Computed values

VInAsF$_{6}$ (P3), using the VInSbF$_{6}$ cell parameters by MACE-MPA-0 (machine-learned potential) (remark: without LO-TO splitting) => highest-frequency Γ mode without LO–TO splitting 457 cm^-1